{"compound": "Mn2Co3Si", "space_group": "P6_3/mmc, No. 194", "system": "cell parameters taken from Ti2Co3Si", "method": "MACE-MPA-0 (machine-learned potential)", "C44 [GPa]": 60.44, "ν (Hill average)": 0.270, "polycrystalline longitudinal sound velocity [km s⁻¹]": 5.530, "polycrystalline shear wave velocity [km s⁻¹]": 3.102, "elastic Debye temperature θD [K]": 445.7}
{"compound": "SrVF6", "space_group": "Fm-3m", "method": "TASK", "calculated Eg [eV]": 0.00}
{"compound": "NaCdF3", "space_group": "R3c, No. 161", "system": "+1% [11-20] uniaxial strain", "method": "HSE06 hybrid DFT", "calculated minimum direct band gap [eV]": 5.513, "median photon energy of the optical transitions [eV]": 15.02, "total energy per atom referenced to zero strain [meV atom⁻¹]": 0.197, "stress along the uniaxial loading direction (positive for tension) [GPa]": 0.584}
{"compound": "CoB4O7", "space_group": "Cmcm", "system": "spins ferromagnetic", "method": "BLYP+U", "net magnetic moment μ [μ_B/atom]": 0.25}
{"compound": "CaGeSe2", "space_group": "Fd-3m, No. 227", "method": "PET-OMat-S (machine-learned potential)", "shear modulus (VRH average) [GPa]": 33.56, "E_VRH [GPa]": 83.04, "C11 [GPa]": 123.6, "C12 [GPa]": 17.19, "C44 [GPa]": 24.44, "ν (Hill average)": 0.237}
{"compound": "VSn2S2Se4", "space_group": "C2/m, No. 12", "method": "r2SCAN+rVV10", "volume [Å³/atom]": 23.7}
{"compound": "Co2Ga2Se5", "space_group": "P-3m1, No. 164", "method": "rVV10", "enthalpy of formation [eV per atom]": -0.30}
{"compound": "Zr5W4", "space_group": "I4/mmm, No. 139", "method": "PET-OMAD-S (machine-learned potential)", "shear modulus (VRH average) [GPa]": 38.30, "E_VRH [GPa]": 104.5, "C11 [GPa]": 188.7, "C12 [GPa]": 95.77, "C13 [GPa]": 96.92, "C33 [GPa]": 197.6}
{"compound": "In4BP4Sb", "space_group": "Imm2", "method": "r2SCAN meta-GGA", "ρ [g/cc]": 4.931, "mean NN distance [angstrom]": 2.456, "a [angstrom]": 3.962, "unit cell dimension b [angstrom]": 4.078, "lattice constant c [angstrom]": 29.83, "average B-site bond length (4 nearest neighbors) [angstrom]": 2.222}
{"compound": "Y6Ir4AgAu", "space_group": "I4/mmm, No. 139", "method": "r2SCAN meta-GGA", "volume [Å³/atom]": 21.1}
{"compound": "W5Co", "space_group": "Cmmm, No. 65", "system": "-0.75% [100] uniaxial strain", "method": "HSE06 hybrid DFT", "calculated Eg [eV]": 0.00}
{"compound": "MnCo2Al4", "space_group": "R-3m", "method": "DFT (PBEsol)", "volume [Å³/atom]": 13.1}